First-principles data

compound	space group	functional	a-axis thermal pressure coefficient at room temperature [MPa/K]	b-axis thermal pressure coefficient at room temperature [MPa/K]	c-axis thermal pressure coefficient at room temperature [MPa/K]
LaMgPd	P6̄2m	DFT-r2SCAN	2.7	2.7	2.9